formula  space group  case  theory  theoretical band gap [eV]
TlKH2F4  I422, tetragonal  -  HSE  5.94
InGa2AlP4  P-4m2  -  HSE  2.17
barium thallium tantalum oxide (Ba2TlTaO6)  Fm-3m, cubic  -  HSEsol  4.23
copper vanadium oxide (CuV2O6)  P-1, triclinic  uniaxial strain ε = +1% along [001]  HSE  3.52